With transition-state theory on optB88-vdW//r2SCAN+rVV10, we obtain for the reaction [C2H3O2]* + RuCpEt(CO)2 → [C2H3O2]Ru(C5H5)Et(CO)* + CO (RuCpEt(CO)2 = dicarbonyl(cyclopentadienyl)(ethyl)ruthenium) at a full inhibitor layer of acetic acid (bound by AcOH → C2H3O2* + ½ H2; 5.6 per nm²) on bare TiN(100) (1.78 nm² cell, gas at 10 Pa) (remark: not checked against measurements; from a constrained structure, not a true saddle; the final products' energy is unknown; with estimated vibrations) a log10 of the net rate per site in s⁻¹, ignoring competing reactions (150 °C) of -56.2, a log10 of the net rate per site in s⁻¹, ignoring competing reactions (250 °C) of -45.9 and a log10 of the net rate per site in s⁻¹, ignoring competing reactions (350 °C) of -38.8.

Calculations on the reaction [C4H9S]* + Ru(tmm)(CO)3 → [C4H9S]Ru(tmm)(CO)2* + CO (Ru(tmm)(CO)3 = tricarbonyl(trimethylenemethane)ruthenium) at a full inhibitor layer of butanethiol (bound by BuSH → C4H9S* + H*; 0.7 per nm²) on amorphous SiO₂ dried to 1.4 free OH per nm², with strained Si atoms exposed (supercell area of 1.45 nm²) with HSE06-D3(BJ)//r2SCAN+rVV10 (remark: not checked against measurements; one patch of a glass that a learned potential made; the slab has a lower form) yield a reaction energy (from the separated reactants to the adsorbed products) of 0.13 eV and a reaction energy (from the separated reactants to the separated products) of 0.36 eV.

With optB88-vdW//r2SCAN+rVV10, we obtain for an inhibitor layer of (tert-butyl)(dimethylamino)dimethylsilane (bound by SiMe2(tBu)(NMe2) → SiC8H20N* + ½ H2) on bare W(110) surface (supercell area of 1.48 nm²) (remark: r2SCAN+rVV10 missed its lab check on layers' densities and losses; its electronic state is in doubt) a reaction energy per added molecule (from 0 to 0.7 per nm²) of -1.30 eV.

Calculations on Mo(CO)6 adsorbed on chlorinated (-111) surface of monoclinic HfO₂ with terminal and bridging Cl coverages of 2.3 and 6.9 nm⁻², respectively (supercell area of 1.31 nm²) with transition-state theory on optB88-vdW//r2SCAN+rVV10 (remark: not checked against measurements; includes the strain of a crowded layer) yield a log10 of the rate constant of molecular desorption in s⁻¹ (150 °C) of 11.1, a log10 of the rate constant of molecular desorption in s⁻¹ (250 °C) of 12.2 and a log10 of the rate constant of molecular desorption in s⁻¹ (350 °C) of 12.9.

With optB88-vdW//r2SCAN+rVV10, we obtain for the reaction TaCl5 → TaCl4* + Cl* at a full inhibitor layer of (dimethylamino)trimethylsilane (bound by SiMe3(NMe2) → SiC5H14N* + ½ H2; 1.9 per nm²), less one molecule per cell, on bare Ru(0001) surface (supercell area of 1.57 nm²) (remark: not checked against measurements; an unconfirmed saddle) a transition-state energy (relative to the separated reactants) of -3.48 eV, an activation barrier (from the adsorbed state) of 0.19 eV and a shift of the transition-state energy by the inhibitor (inhibited less uninhibited surface, each at its best site) of -0.26 eV.